First-principles data

Nb<sub>3</sub>VB<sub>4</sub> (space group Pc) by HSE06 → enthalpy of formation -0.88 eV atom⁻¹
Y<sub>5</sub>RhAu<sub>4</sub> (space group P4/mmm) by r²SCAN → enthalpy of formation -0.92 eV atom⁻¹
Ti2TaNbSe8 (space group Cm) by LDA (remark: doubtful: it includes the strain energy of another functional's geometry) → enthalpy of formation -0.78 eV atom⁻¹
MgPbP<sub>2</sub> (space group I-42d) by r²SCAN → enthalpy of formation -0.22 eV atom⁻¹
CsRbSb2S4 (space group C2, no. 5) by PET-OMat-S+D3(BJ) (machine-learned potential) → enthalpy of formation -0.82 eV atom⁻¹
ZrTiI4 (space group Cm) by rVV10 → enthalpy of formation -1.11 eV atom⁻¹
Y<sub>2</sub>Pd<sub>2</sub>Ga (space group P4/mbm) by r²SCAN+D3(BJ)-ATM (remark: doubtful: it includes the strain energy of another functional's geometry) → enthalpy of formation -0.87 eV atom⁻¹
Ga3Al3SbP2As3 (space group Cm) by PET-OMAD-S (machine-learned potential) → enthalpy of formation -0.35 eV atom⁻¹
CsRbCdPb (space group Ama2) by PET-OMat-S (machine-learned potential) → enthalpy of formation -0.18 eV atom⁻¹
AlGeO<sub>3</sub> (space group P-31m) by MS-PBEl (remark: doubtful: it includes the strain energy of another functional's geometry) → enthalpy of formation -2.25 eV atom⁻¹
Li2HCl (space group R-3m) by r²SCAN → enthalpy of formation -1.19 eV atom⁻¹
Si2GeN4 (space group P21/m) by rev-vdW-DF2 (remark: doubtful: it includes the strain energy of another functional's geometry) → enthalpy of formation -0.83 eV atom⁻¹